First-principles data

PBEsol run on ScHfZr2 (space group P4/mmm) finished: average DOS within approximately ±0.4 eV of the Fermi level = 1.380 states/eV per atom
PBEsol run on Mo5Cr3N8 (space group Pmm2), neutral interstitial carbon atom, 32-atom cell finished: average DOS within approximately ±0.4 eV of the Fermi level = 0.506 states/eV per atom
OFR2 run on Y6NiGe2 (space group P-62m) finished: average DOS within approximately ±0.4 eV of the Fermi level = 1.254 states/eV per atom
rVV10 run on NbSe2 (space group Cm) finished: average DOS within approximately ±0.4 eV of the Fermi level = 0.756 states/eV per atom
PBEsol+D3(BJ) run on Ga3AlN2As2 (space group P3m1), substitutional selenium on the arsenic site (next to 1 Al and 3 Ga), 1 in 8 finished: average DOS within approximately ±0.4 eV of the Fermi level = 0.125 states/eV per atom
HSE06 run on Co2Ga3 (space group P-3m1), neutral Ga-on-Co antisite, 30-atom cell finished: average DOS within approximately ±0.4 eV of the Fermi level = 0.466 states/eV per atom
HSE06 run on Mg6YAg4 (space group P-6m2), In substituting for Mg (13-fold site), 1 in 18 finished: average DOS within approximately ±0.4 eV of the Fermi level = 0.371 states/eV per atom
PBEsol run on NbWMo6 (space group P4/mmm), substitutional bismuth on the tungsten site, 1 in 4 finished: average DOS within approximately ±0.4 eV of the Fermi level = 0.557 states/eV per atom